PBEsol run on CrMn2Ni in Fm-3m (remark: doubtful) finished: lattice constant a = 5.644 Å
r²SCAN+D3(BJ) run on In4Ga2TeSe5 in P3m1, Ga-site Ge (next to 1 In and 3 Se), on 1 of 6 sublattice sites finished: lattice constant a = 4.008 Å, lattice constant c = 25.05 Å, mean distance from the doped site to its 4 nearest neighbours = 2.655 Å, change in volume per atom = 0.817 %